At the HSE03 level, hexagonal AsAuC2Zr4 [P-6m2] shows a DOS near EF (about ±0.4 eV) of 0.443 states/eV per atom.